First-principles data

r²SCAN gives CoPV (P2_1/m) a V 3d PDOS per atom integrated over occupied states of 4.1, an occupied V 3d band centre relative to EF of -2.31 eV, a Co 3d PDOS per atom integrated over occupied states of 7.9, an occupied Co 3d band centre relative to EF of -2.46 eV, a P 3p PDOS per atom integrated over occupied states of 3.8 and an occupied P 3p band centre relative to EF of -5.60 eV.

r²SCAN predicts that CaH4As2O8 (P-1) has a H 1s PDOS per atom integrated over occupied states of 0.3, a band center ε_1s − E_VBM of occupied H states of -6.42 eV, an As 4s PDOS per atom integrated over occupied states of 0.5, a band center ε_4s − E_VBM of occupied As states of -8.44 eV, an As 4p PDOS per atom integrated over occupied states of 1.2 and a band center ε_4p − E_VBM of occupied As states of -4.40 eV.

r²SCAN predicts that Sr2ZnGe3 (P63/mmc) has a Zn 3d PDOS per atom integrated over occupied states of 10, an occupied Zn 3d band centre relative to EF of -7.67 eV, a Ge 4s PDOS per atom integrated over occupied states of 1.6, an occupied Ge 4s band centre relative to EF of -8.73 eV, a Ge 4p PDOS per atom integrated over occupied states of 3.5 and an occupied Ge 4p band centre relative to EF of -2.73 eV.

r²SCAN+U gives Fe3Mn3O16P4 (P2_1) an O 2p PDOS per atom integrated over occupied states of 5.1 and a band center ε_2p − E_VBM of occupied O states of -4.38 eV.

r²SCAN predicts that Ru2SnY2 (C2/c) has a Sn 5p PDOS per atom integrated over occupied states of 2.8 and an occupied Sn 5p band centre relative to EF of -2.97 eV.

r²SCAN gives PtCd2Ga (P63/mmc) a Ga 4p PDOS per atom integrated over occupied states of 2.8 and an occupied Ga 4p band centre relative to EF of -3.55 eV.

r²SCAN predicts that AuPd6Zn (C2/m) has a Pd 4d PDOS per atom integrated over occupied states of 9.4, an occupied Pd 4d band centre relative to EF of -2.39 eV, an Au 5d PDOS per atom integrated over occupied states of 9.7, an occupied Au 5d band centre relative to EF of -4.05 eV, a Zn 3d PDOS per atom integrated over occupied states of 10 and an occupied Zn 3d band centre relative to EF of -6.90 eV.

r²SCAN+U predicts that Cu2MnO24P6Ti3 (P1) has a Cu 3d PDOS per atom integrated over occupied states of 9.5, an occupied Cu 3d band centre relative to EF of -2.87 eV, a Mn 3d PDOS per atom integrated over occupied states of 4.8, an occupied Mn 3d band centre relative to EF of -4.61 eV, a Ti 3d PDOS per atom integrated over occupied states of 1.9 and an occupied Ti 3d band centre relative to EF of -5.84 eV.

r²SCAN+rVV10 predicts that C5H4Cl2N2O (Pna2_1) has a N 2p PDOS per atom integrated over occupied states of 3.5, a band center ε_2p − E_VBM of occupied N states of -3.43 eV, a Cl 3p PDOS per atom integrated over occupied states of 5.0 and a band center ε_3p − E_VBM of occupied Cl states of -2.73 eV.

r²SCAN predicts that AgPdTiZr (P4mm) has a Zr 4d PDOS per atom integrated over occupied states of 3.1, an occupied Zr 4d band centre relative to EF of -1.76 eV, a Ti 3d PDOS per atom integrated over occupied states of 2.8, an occupied Ti 3d band centre relative to EF of -1.13 eV, a Pd 4d PDOS per atom integrated over occupied states of 9.3 and an occupied Pd 4d band centre relative to EF of -3.24 eV.

r²SCAN gives GeRh2Si (Pmn2_1) a Rh 4d PDOS per atom integrated over occupied states of 8.4, an occupied Rh 4d band centre relative to EF of -3.04 eV, a Ge 4s PDOS per atom integrated over occupied states of 1.4, an occupied Ge 4s band centre relative to EF of -9.18 eV, a Ge 4p PDOS per atom integrated over occupied states of 2.6 and an occupied Ge 4p band centre relative to EF of -4.04 eV.

r²SCAN predicts that AlPdTh (P-62m) has a Th 6d PDOS per atom integrated over occupied states of 2.8, an occupied Th 6d band centre relative to EF of -2.55 eV, a Th 5f PDOS per atom integrated over occupied states of 0.5, an occupied Th 5f band centre relative to EF of -1.93 eV, a Pd 4d PDOS per atom integrated over occupied states of 9.1 and an occupied Pd 4d band centre relative to EF of -4.03 eV.